formula; system; theory; remark; result
TeO2 glass; oxygen self-interstitial; HSE; "this method missed its lab check; a learned potential made the glass; only 2 of 6 sites gave a value"; standard deviation over sites of the vertical level above valence band (charge -2 to -1) 0.02 eV
GeSbTe glass (atomic ratio Ge:Sb:Te = 32:34:34); -; r2SCAN+rVV10; a learned potential made the glass; "harmonic heat capacity (100 K) 0.181 J/(g K); harmonic heat capacity (150 K) 0.205 J/(g K); harmonic heat capacity (200 K) 0.215 J/(g K); harmonic heat capacity (250 K) 0.221 J/(g K); harmonic heat capacity (300 K) 0.224 J/(g K); harmonic heat capacity (400 K) 0.227 J/(g K)"
amorphous Si10Te50S40; -; r2SCAN+rVV10; a learned potential made the glass; "harmonic heat capacity (500 K) 0.303 J/(g K); harmonic heat capacity (600 K) 0.306 J/(g K)"
Si–Ca–O–N glass (34.3 at.% Si, 5.1 at.% Ca, 34.6 at.% O and 26.1 at.% N); -; r2SCAN+rVV10; a learned potential made the glass; "harmonic heat capacity (500 K) 0.942 J/(g K); harmonic heat capacity (600 K) 1.01 J/(g K)"
Si–Sr–O–N glass (40.8 at.% Si, 2.1 at.% Sr, 4 at.% O and 53.1 at.% N); -; r2SCAN+rVV10; "a learned potential made the glass; this method failed its lab check; its conductivities tend to be low"; "Allen-Feldman thermal conductivity (100 K) 0.448 W/(m K); Allen-Feldman thermal conductivity (150 K) 0.746 W/(m K); Allen-Feldman thermal conductivity (200 K) 0.983 W/(m K); Allen-Feldman thermal conductivity (250 K) 1.16 W/(m K); Allen-Feldman thermal conductivity (400 K) 1.48 W/(m K); Allen-Feldman thermal conductivity (500 K) 1.59 W/(m K)"
Sn27.5Mg8.7O63.8 glass; -; r2SCAN+rVV10; a learned potential made the glass; "electronic dielectric constant 4.01; static dielectric constant 14.9"
GeAsSe glass (atomic ratio Ge:As:Se = 13:47:40); -; r²SCAN; a learned potential made the glass; static dielectric constant 11.927
Si19.4Ta11.9O68.7 glass; -; r²SCAN; a learned potential made the glass; formation energy -2.921 eV/atom
amorphous Sb17Te47Se36; -; r2SCAN+rVV10; "a learned potential made the glass; this method failed its lab check; its conductivities tend to be low"; Allen-Feldman thermal conductivity (600 K) 0.152 W/(m K)
GeS glass (atomic ratio Ge:S = 39:61); -; r2SCAN with HSE06's shift; a learned potential made the glass; refractive index at 1550 nm 2.337
Al–Y–O–N glass (22.4 at.% Al, 19 at.% Y, 51.6 at.% O and 7 at.% N); -; r2SCAN+rVV10; a learned potential made the glass; "harmonic heat capacity (100 K) 0.204 J/(g K); harmonic heat capacity (150 K) 0.324 J/(g K); harmonic heat capacity (200 K) 0.421 J/(g K); harmonic heat capacity (250 K) 0.497 J/(g K); harmonic heat capacity (300 K) 0.554 J/(g K); harmonic heat capacity (400 K) 0.630 J/(g K)"
Al–Si–O–N glass (20.9 at.% Al, 16.4 at.% Si, 59.5 at.% O and 3.1 at.% N); -; r2SCAN+rVV10; a learned potential made the glass; "Cahill-Pohl minimum thermal conductivity at 300 K 1.3 W/(m K); Cahill-Pohl minimum thermal conductivity at high temperature 1.6 W/(m K); longitudinal speed of sound 6.88 km/s; transverse speed of sound 4.01 km/s"